crystal	space group	system	method	result
Ag4Zr3Ge2	P-62m, hexagonal	-2% biaxial strain in the (0001) plane	PBE	unit-cell parameter a 6.804 Å; unit-cell parameter c 4.190 Å; density 8.406 g/cm3; average nearest-neighbor distance ⟨d_NN⟩ 2.697 Å; shortest Ge–neighbor distance in the first coordination shell 2.583 Å; distance from germanium to the furthest atom in its first coordination sphere 2.919 Å
RuPtNiSi6	P3m1	-	revPBE	near-Fermi-level density of states (DOS, window half-width ≈ 0.2 eV) 0.253 states/eV per atom
Pb2SSe	R-3m, rhombohedral	+0.5% biaxial strain in the (0001) plane	PBEsol	volume per atom 27.1 Å^3/atom
β-NiAs2	-	+1.2% uniaxial strain along [010]	LDA	near-Fermi-level density of states (DOS, window half-width ≈ 0.2 eV) 0.411 states/eV per atom
CrMoC2	R-3m	+2% biaxial strain in the (0001) plane	MACE-MPA-0 (machine-learned potential)	strain energy per atom 10.41 meV atom⁻¹; half-trace of the in-plane stress tensor (compression negative) 8.591 GPa
Ga2Au	Fm-3m, cubic	-	PET-MAD-S 1.6 (machine-learned potential)	lowest zone-center optical phonon frequency (negative if imaginary) 134.4 1/cm
InScZnO4	R3m	-	HSE06	calculated smallest valence-to-conduction band gap at the same k-point 3.630 eV
GeSi4C5	R3m, rhombohedral	-	PET-OMat-S (machine-learned potential)	volume per atom 10.8 Å^3/atom